Within r²SCAN, a substitutional arsenic impurity at the hafnium site in monoclinic hafnia in P2$_{1}$/c (charge state +1) is found to have an on-site force constant of As (softest direction) of 23.6 eV/Å², an on-site force constant of As (intermediate direction) of 28.9 eV/Å² and an on-site force constant of As (stiffest direction) of 32.5 eV/Å². Within HSE, a substitutional arsenic impurity at the oxygen site in wurtzite beryllium oxide in P6$_{3}$mc (neutral charge state with 1 unpaired electron) (remark: its small supercell probably lowers the symmetry; from a small supercell, whose images affect the defect strongly) is found to have an on-site force constant of As (softest direction) of 15.3 eV/Å², an on-site force constant of As (intermediate direction) of 27.2 eV/Å² and an on-site force constant of As (stiffest direction) of 27.9 eV/Å².